Calculated properties

Compound	Space group	System	Functional	Remark	Result
AlN in the B4 (wurtzite) structure	-	film orientation (0001), biaxial strain +1%, switching path: uniform, via layered hexagonal	DFT-LDA	the same calculation in r2SCAN+rVV10 missed its lab check; real films switch at far lower fields	intrinsic coercive field from the path's steepest slope (forward) 32.7 MV/cm; intrinsic coercive field from the path's steepest slope (backward) 32.5 MV/cm
acid hydrolysis of the Ge–Cl bond in Ge(OH)3-Cl by aqueous H3O⁺	-	3 additional explicit H₂O, etchant at 1 mol L⁻¹, associative reaction path	ωB97M-V/SMD//B3LYP-D4	this method missed its lab check; probably too high, as the hydronium must stay beside the bond	Gibbs energy of the reactant complex relative to the separated reactants (25 °C) 31.9 kJ/mol; Gibbs energy of the first transition state relative to the separated reactants (Ge-O forms, 25 °C) 45.8 kJ/mol; Gibbs energy of the first intermediate relative to the separated reactants (adduct, 25 °C) 42.5 kJ/mol; Gibbs energy of the second intermediate relative to the separated reactants (adduct, 25 °C) 71.5 kJ/mol; Gibbs energy of the third transition state relative to the separated reactants (Ge-Cl breaks, 25 °C) 77.4 kJ/mol; Gibbs energy of the product complex relative to the separated reactants (25 °C) 54.7 kJ/mol
Mo (110), bare	-	MoO2Br2 adsorbed on a full inhibitor layer of bis(dimethylamino)dimethylsilane (bound by SiMe2(NMe2)2 → SiC6H17N2* + ½ H2; 2.0 per nm²), less one molecule per cell,, 1.54 nm² surface unit cell	rev-vdW-DF2//r2SCAN+rVV10	not checked against measurements	molecular adsorption energy (negative if bound) -5.43 eV
InMe3 adsorbed on bare monoclinic HfO2(001)	-	adsorbed without dissociation, 0.95/nm²	r2SCAN+rVV10	the surface is metastable, as it has a lower form	net Bader charge on the adsorbate 0.08 e; vacuum level shift on adsorption -0.66 eV
amorphous phase of In-Ga-Zn-O with 2:2:1 cation stoichiometry	-	O atom (bonded to 1 In, 1 Ga and 2 Zn; 3.51 Å from the defect) at interstitial H (charge +1; as a hydroxyl; nearest metals Ga at 2.3 Å, Ga at 2.3 Å, Zn at 2.4 Å, Zn at 2.5 Å and In at 2.6 Å)	DFT (r2SCAN)	such values missed their lab check; a learned potential made the glass; includes a lasting rearrangement of the glass	quadrupole coupling C_Q of ¹⁷O 2.46 MHz; field-gradient asymmetry η 0.15
W	Im-3m	randomly placed interstitial B atoms, 12.0 per 100 lattice sites	DFT (PBEsol)	-	density of states at the Fermi level 0.51 states/(eV atom)
NH3 on a suspended single layer of MoS2	-	adsorbed without dissociation, 0.72/nm²	RPA+rSE@PBEsol//r2SCAN+rVV10	not checked against measurements; probably bound too strongly, as single excitations are large	adsorption energy (negative if bound) -0.18 eV
an isolated pair of neutral S and Mo atoms	-	lowest electronic state found, head-on collision, by centre-of-mass energy	scalar-relativistic MP2	not checked against measurements	distance of closest approach (at 3000 eV) 0.3671 Å
low-density amorphous InGaZnO4 (4.75 g/cm³)	-	O atom (neighbours Zn at 1.85 Å (which has 3 O), Ga at 1.90 Å (4 O), In at 2.12 Å (3 O); 2.68 Å from the defect) at an O vacancy (charge 0; the missing O was bonded to 2 In and 1 Zn; nearest metals In at 2.1 Å, In at 2.2 Å, Zn at 2.5 Å, Zn at 2.8 Å and Zn at 3.6 Å)	r2SCAN with a full core hole	such values missed their lab check; a learned potential made the glass	shift of the onset of the O K-edge absorption (relative to the same atom without the defect) -0.48 eV; shift of the centroid of the O K-edge absorption (relative to the same atom without the defect) -0.21 eV
amorphous In-Ga oxide (In:Ga = 2:1)	-	Ga atom (neighbours O at 1.81, 1.86 and 1.87 Å; nearest metal Ga at 3.12 Å; 1.83 Å from the defect) with the most spin in its sphere at an O vacancy (charge +1; the missing O was bonded to 2 In and 1 Ga; nearest metals Ga at 1.8 Å, In at 2.2 Å, In at 2.6 Å, In at 3.2 Å and In at 3.4 Å)	LAK on r2SCAN geometries	a learned potential made the glass; it may ionize in a larger cell; this form is never the stable one in HSE06	net s spin on the atom (in its PAW sphere) 0.073 electrons; net p spin on the atom (in its PAW sphere) 0.083 electrons; net d spin on the atom (in its PAW sphere) 0.012 electrons
amorphous In-Ga-Zn oxide (In:Ga:Zn = 4:1:1)	-	O atom (bonded to 2 In and 1 Ga; to 3 In and 1 Ga without the defect; 1.68 Å from the defect) at interstitial H (charge -1; as a hydroxyl; nearest metals Ga at 2.5 Å, In at 2.6 Å, In at 2.7 Å, Ga at 2.8 Å and In at 3.1 Å)	LAK on r2SCAN geometries	such values missed their lab check; a learned potential made the glass; metals trap two of the electrons, and in HSE06 such forms are almost never as stable as charge +1; includes a lasting rearrangement of the glass	quadrupole coupling C_Q of ¹⁷O 1.96 MHz
unsupported 5-cation-layer ZrO2 (111) slab cleaved from the centrosymmetric orthorhombic Pbcn phase	-	indices for (a, b, c) = (5.0, 5.6, 5.2) Å, 4 H2O(ads) per 48 Å² on each side	r2SCAN+rVV10	not checked against measurements; the Pbcn crystal isn't quite a minimum	surface stress along the cell's 7.22 Å edge (positive if tensile) 0.43 N/m; surface stress perpendicular to the cell's 7.22 Å edge (positive if tensile) 0.37 N/m; magnitude of the shear surface stress along the cell's 7.22 Å edge 0.17 N/m
gas-phase reaction CH3I → CH3 + I	-	-	a collision-limit estimate on ωB97M-V//PBE0-D3(BJ)	not checked against measurements	log10 of an upper bound on the high-pressure rate constant in s⁻¹ (200 °C) -8.5; log10 of an upper bound on the high-pressure rate constant in s⁻¹ (300 °C) -4.1; log10 of an upper bound on the high-pressure rate constant in s⁻¹ (400 °C) -1.0
nickel monoaluminide	Pm-3m	step edge parallel to [1-10] between (110) terraces, unreconstructed monolayer-high step on vicinal (2 2 -1) with 5.7 Å wide terraces, second most favorable edge termination in PBEsol at the midpoint of the chemical potential range, 7-fold Ni as its least coordinated atom, Al-deficient by 0.5 atoms per step repeat compared with bulk plus terraces	LDA on rescaled PBEsol geometries	the same calculation in r2SCAN+rVV10 missed its lab check	step formation energy per period (chemical potentials midway between the pure elements' limits) 991 meV; step formation energy per length (chemical potentials midway between the pure elements' limits) 247.0 meV/Å; step formation energy per period (Ni-rich, at pure Ni's chemical potential) 636 meV; step formation energy per period (Al-rich, at pure Al's chemical potential) 1346 meV
one added water molecule (whole or as two hydroxyls) in amorphous In-Ga oxide (In:Ga = 1:1)	-	at a site beside a void where it rests at charge 0 as two hydroxyls, with O bonded to Ga at 1.87 Å, In at 2.08 Å, and O bonded to Ga at 2.03 Å, In at 2.17 Å	HISS	a learned potential made the glass; not checked against measurements, and a related check on crystals missed; one site in one model	energy as two hydroxyls less that as the whole molecule -0.38 eV
wurtzite Al0.67Sc0.33N(0001) capacitor with short-circuited Pt(111) electrodes	-	thickness 16 cation layers, zigzag-chain ordering of the minority cation, fcc-Pt strained to the film's in-plane lattice, single domain, abrupt interfaces, P pointing from the first layer to the last	r2SCAN+rVV10	not checked against measurements	density of states at the Fermi level in cation plane 13 0.00034 per eV per cation; density of states at the Fermi level in cation plane 14 0.00083 per eV per cation; density of states at the Fermi level in cation plane 15 0.010 per eV per cation; density of states at the Fermi level in cation plane 16 0.017 per eV per cation
β-Si3N4(0001) with 6.0 OH and 6.0 NH per nm², carrying the product of Mo(CO)6 → Mo(CO)5* + CO	-	reaction Mo(CO)5* + H2 → Mo(CO)4(H2)* + CO, 1.50 nm² surface unit cell	HSE06-D3(BJ)//r2SCAN+rVV10	not checked against measurements; the slab has a lower form	reaction energy (from the separated reactants to the adsorbed products) 0.68 eV; reaction energy (from the separated reactants to the separated products) 0.91 eV; desorption energy of the gaseous product 0.24 eV
NH3 overlayer on C54 TiSi2(131) (mixed Si/Ti termination, a < b < c)	-	1.11 nm² surface supercell	r2SCAN+rVV10//rev-vdW-DF2	not checked against measurements; at best metastable in rev-vdW-DF2; a forced packing, past saturation	mean adsorption energy per adsorbate (negative if bound) (7.2 per nm²) -0.59 eV
amorphous In-Ga-Zn oxide (In:Ga:Zn = 1:3:6)	-	Zn atom (bonded to 5 O; 3.50 Å from the defect) at an O vacancy holding two H (charge 0; as two H on metals; the missing O was bonded to 1 In, 1 Ga and 2 Zn; nearest metals Ga at 1.8 Å, Zn at 1.8 Å, Zn at 2.5 Å, In at 2.9 Å and Zn at 3.5 Å)	DFT (r2SCAN)	not checked against measurements; a learned potential made the glass; includes a lasting rearrangement of the glass; with the core hole its sign may differ	initial-state Zn 1s binding-energy shift (relative to its element's mean in the defect-free film) 0.03 eV; initial-state Zn 1s binding-energy shift (relative to the same atom without the defect) -0.07 eV
the aqueous conversion of [Ru(C6H15NO3)(H2O)3]³⁺ (octahedral, doublet, ligand bound by 2 alcohol OH and 1 amine N, protonated at alcohol O and coordinated alcohol O ×2) to [Ru(C6H16NO3)(OH)(H2O)4]³⁺ (octahedral, doublet, ligand bound by 1 alcohol OH, protonated at alcohol O ×2, amine N and coordinated alcohol O)	-	balanced by liquid water; ligand, in any protonation state: triethanolamine	r2SCAN-D4/SMD//B3LYP-D4 with no outer waters	not checked against measurements	standard Gibbs energy change at 25 °C 34.1 kJ/mol
TiN(111) covered by 2/3 ML O + 1/3 ML OH, both on the N sites that continue the bulk lattice	-	C atom (in C4H8O; bonded to 2 H and 2 C; one of 2 alike) of reacted butanal (turned into C4H9O2 (with OH from the slab, on Ti)), adsorption density 1.08 nm⁻²	RPBE ΔSCF on r2SCAN+rVV10 geometries	not checked against measurements; an idealized termination; other products may be lower; the hole is probably overscreened in this small cell	core-level C 1s binding-energy shift (relative to C bonded to 2 H and 2 C in gaseous butanal, 1.52 and 1.52 Å from its heavy neighbours, after adding the adsorbate-free surface's work function) -2.31 eV
romarchite (tin monoxide)	-	N_i	DD-RSH-CAM	a further charge may be stable; a lower state may be missing; this method missed its lab check	highest stable charge 0.00 e; lowest stable charge -1 e
NbBe3	R-3m	r2SCAN structure	LAK + Boltzmann transport with a constant relaxation time	the same calculation in r2SCAN missed its lab check on Hall coefficients for a constant mean free path	ordinary weak-field Hall coefficient at 295 K (negative if electron-like) (field along a) 1.88 ×10⁻¹⁰ m³/C; ordinary weak-field Hall coefficient at 295 K (negative if electron-like) (field along c) -3.97 ×10⁻¹⁰ m³/C; ordinary weak-field Hall coefficient at 295 K (negative if electron-like) (averaged over directions) -0.073 ×10⁻¹⁰ m³/C
F substituting for O in an orthorhombic Hf0.5Zr0.5O2 stack between TiN(111) electrodes with 5.6 nm⁻² excess O	-	1.3 Å from the outermost atomic plane of the electrode at interface 2, coordinated by 3 Ti and 1 Zr, 6.3×10¹³ cm⁻²	hybrid DFT (HSE06)	one site in one model; run without spin; only its sign was checked against measurements	shift of the electron barrier (positive if the effective work function rises) -0.07 eV